Calculations on a Ga atom (neighbours O at 1.84, 1.84 and 2.02 Å; nearest metal Zn at 2.78 Å; 2.04 Å from the defect) with the most spin in its sphere at an O vacancy (charge +1; the missing O was bonded to 1 In, 1 Ga and 2 Zn; nearest metals Zn at 1.9 Å, Ga at 2.0 Å, In at 2.5 Å, Zn at 2.9 Å and Ga at 3.7 Å) in amorphous InGaZnO4 (cooled at 3 K/ps) with HSE06 on r2SCAN geometries (remark: a learned potential made the glass; this form is never the stable one in HSE06) yield a local s spin magnetization inside the PAW sphere of 0.164 electrons, a n_p↑ − n_p↓ within the atomic PAW sphere of 0.126 electrons and a local d spin magnetization in the PAW sphere of 0.005 electrons.